DFT results

MgPtSn2 in Cmcm was studied in DFT (r2SCAN), where its Pt–Sn nearest-neighbor distance equals 2.78 angstrom and its Mg–Pt nearest-neighbor distance equals 2.87 angstrom.
NH4V(NH3)O(PO4) in P2_1 was studied in r2SCAN+U+rVV10 shifted to the HSE06 gap, where its refractive index extrapolated to infinite wavelength equals 1.69, its ε∞ equals 2.84, its refractive index at 589 nm equals 1.71, its birefringence in the long-wavelength limit equals 0.121, its optical anisotropy Δn (589 nm) equals 0.130 and its V-number equals 50.
Ba2YMnTe5 in Cmc2_1 was studied in r2SCAN+rVV10, where its Bader partial charge averaged over Ba sites equals 1.40 e, its Bader partial charge averaged over Y sites equals 1.85 e, its Bader partial charge averaged over Mn sites equals 0.88 e and its Bader partial charge averaged over Te sites equals -1.11 e.
Ca2HfS4 in Cmmm was studied in DFT (r2SCAN), where its electron m* (∥ c) equals 0.27 mₑ, its electron effective mass me* along the a direction equals 0.96 mₑ and its electron effective mass along [010] equals 2.0 mₑ.
IrPt4Zn5 in P4/mmm was studied in DFT (r2SCAN), where its density of states at the Fermi energy including spin-orbit interaction equals 0.28 per eV per atom and its cohesive energy Ec including the spin-orbit interaction equals 3.94 eV/atom.
Cs2LiV3F12 in R-3 was studied in r2SCAN+U, where its site-projected magnetic moment of V equals 1.51 μ_B.
The 119Sn Mössbauer spectrum of Hf3Zr3FeSn2 in P-62m was studied in DFT (r2SCAN), where its δ(Sn) relative to CaSnO3 or SnO2 equals 1.69 mm/s, its quadrupole splitting ΔEQ of Sn equals -1.41 mm/s, its electric field gradient Vzz at Sn equals 17.0 ×10²¹ V/m² and its Sn-site field-gradient asymmetry parameter equals 0.00.
Within DFT (r2SCAN), HfNb5 in Cmmm is found to have a L* value of 78, an a* coordinate in CIELAB color space of 5, a b* coordinate in CIELAB colour space of 2 and a chroma C* of 5.
AuGeBi in C2 was studied in r2SCAN+rVV10, where its real part of the dielectric constant at a wavelength of 633 nm equals -2.1 and its ε″(633 nm) equals 37.
KEuFe4P4 in P4/mmm was studied in DFT (r2SCAN), where its product of resistivity and electron mean free path along the least favourable axis equals 97.1 ×10⁻¹⁶ Ω m².
MgRu6Ga5 in Immm was studied in DFT (r2SCAN), where its bulk elastic modulus equals 196 GPa.
Within r2SCAN+U+rVV10, Tl2MnBr5 in Cm is found to have a NV (300 K) of 9.1e+19 per cm³, a spacing between the uppermost valence band and the next one of like spin of 0.15 eV and an energy spacing ΔE between the α- and β-spin valence-band tops of 0.35 eV.
Gd(OH)3 in P63/m was studied in r2SCAN shifted to the HSE06 gap, where its n(E ⊥ c) at 589 nm equals 1.78 and its refractive index along the c axis at 589 nm equals 1.81.
Mn3Pt in I4/mmm was studied in DFT (r2SCAN), where its small-sphere absorption in water over the 400–700 nm range equals 12 μm²/μm³ and its small-sphere absorption in water over the 700–1350 nm range equals 5.6 μm²/μm³.
Within r2SCAN+rVV10, C7H5Cl2NS in P2_1/c is found to have an electron effective mass m* along a direction tilted 2° from the reciprocal axis a* of 4.1 mₑ, an electron effective mass along [010] of 5.5 mₑ and an electron m* at 2° relative to the c axis of 8.9 mₑ.
Within r2SCAN+U, V3O5F in Pm is found to have an effective mass of electrons of 2.30 mₑ.
K3Ce2ZrSe6 in C2/m was studied in r2SCAN+rVV10, where its 4p orbital population per Se atom (occupied states) equals 4.8 and its centroid of the occupied Se 4p PDOS (E_VBM = 0) equals -3.41 eV.
Within DFT (r2SCAN), NiAsSe in P2_13 is found to have a C11 of 207 GPa, a C12 of 60.3 GPa and a C44 of 54.3 GPa.
Within r2SCAN+rVV10, RbGaBr4 in Pnma is found to have a mean Rb Bader volume of 31.0 Å3, a mean Ga Bader volume of 12.3 Å3 and a mean Br Bader volume of 41.4 Å3.
Within r2SCAN+U, Na2FeRuO6 in P2_1/c is found to have a Ru–O nearest-neighbor distance of 1.87 angstrom, a Fe–O nearest-neighbor distance of 1.99 angstrom and a Na–O nearest-neighbor distance of 2.31 angstrom.
PdSi2 in Cmce was studied in DFT (r2SCAN), where its crystal density equals 5.83 g/cm3.
CaScMg6 in P4/mmm was studied in DFT (r2SCAN), where its N(EF) equals 0.70 per eV per atom.
Within DFT (r2SCAN), SrAgIn4 in Cmcm is found to have an enthalpy of formation of -0.35 eV/atom.
Within r2SCAN+U, Co3Nb(PO4)4 in Pm is found to have a C44 of 44.9 GPa, a C55 of 39.2 GPa, a C66 of 28.9 GPa, a C15 of -3.3 GPa, a C25 of 1.5 GPa and a C35 of -11.8 GPa.
Ra3SrCa2Mo2O12 in P-4m2 was studied in DFT (r2SCAN), where its Bader partial charge averaged over Ra sites equals 1.63 e, its Bader partial charge averaged over Sr sites equals 1.68 e, its Bader partial charge averaged over Ca sites equals 1.57 e, its Bader partial charge averaged over Mo sites equals 2.87 e and its Bader partial charge averaged over O sites equals -1.29 e.
Within hybrid DFT (HSE06), NbRuTe in R-3m is found to have a calculated bandgap of 0.00 eV.
Within DFT (r2SCAN), RhPdPt in P3m1 is found to have a shear modulus of 87.8 GPa, a modulus of elasticity in tension of 230 GPa, a lateral contraction ratio ν of 0.31, a crystal density of 15.2 g/cm3, a bulk modulus of 204 GPa and a universal anisotropy index A^U of 0.68.
KAgPuBr6 in P-31c was studied in r2SCAN+U, where its electric field gradient Vzz at K equals -0.42 ×10²¹ V/m², its K-site field-gradient asymmetry parameter equals 0.33, its magnitude of e²qQ/h at the K site equals 0.610 MHz, its highest zero-field quadrupole resonance frequency of the K nuclei equals 0.311 MHz, its electric field gradient Vzz at Ag equals 0.94 ×10²¹ V/m² and its Ag-site field-gradient asymmetry parameter equals 0.74.
Within r2SCAN with spin–orbit coupling, Cr3FeAl2 in P4mm is found to have a magnetocrystalline anisotropy energy per unit volume of -0.46 MJ/m³, a magnetic anisotropy ΔE of -0.057 meV per magnetic atom and a total spin magnetisation (μ₀M_spin) of 0.26 T.
TaNb2Pd in Cmmm was studied in DFT (r2SCAN), where its 5d-projected local density of states at the Fermi level per eV per tantalum atom equals 0.68, its 4d-projected local density of states at the Fermi level per eV per niobium atom equals 0.88 and its 4d-projected local density of states at the Fermi level per eV per palladium atom equals 0.27.
C18H10FeN6Pd in Pnnm was studied in r2SCAN+rVV10, where its electric field gradient Vzz at Fe equals -2.30 ×10²¹ V/m² and its Fe-site field-gradient asymmetry parameter equals 0.80.
Within r2SCAN+rVV10 shifted to the HSE06 gap, Rb2CdZn2S4 in C2/m is found to have a refractive index (589 nm, nearly ⊥ ab plane) of 2.20, an index of refraction at 589 nm along a principal axis tilted 4° from a of 2.27 and a refractive index n along [010] at λ = 589 nm of 2.28.